Computed values

r2SCAN meta-GGA run on alpha-Al₂O₃, Ge_Al-La_Al associate, q = -1 (remark: such values missed their lab check, which had only other elements) finished: Al 2p XPS binding energy shift from the pristine host (initial-state approximation, one atom 2.4 Å away from the defect center) = -0.47 eV, Al 2p XPS binding energy shift from the pristine host (initial-state approximation, one atom 4.1 Å away from the defect center) = -0.52 eV, Al 2p XPS binding energy shift from the pristine host (initial-state approximation, one atom 4.3 Å away from the defect center) = -0.52 eV